Simulation summary

Compound	System	Functional	Remark	Core-level Si 2p binding-energy shift (relative to the mean line inside the Si without the defect) [eV]
SiO2 film on the Si(001) substrate in model 3	Si atom (bonded to 1 H at 1.49 Å, 1 O at 1.62 Å and 2 Si at 2.30 to 2.32 Å; bonded to the added H; 2.6 Å into the Si from the interface) at a regular Si-Si bond with added 2 H (charge 0; 0.6 Å into the Si from the interface) in a stack	HSE06 ΔSCF	atoms' shifts narrowly missed their lab check; one small model of the interface; atoms move off their sites; a lower structure may be missing; the frozen core made Si's shifts 12% too large in test molecules	0.77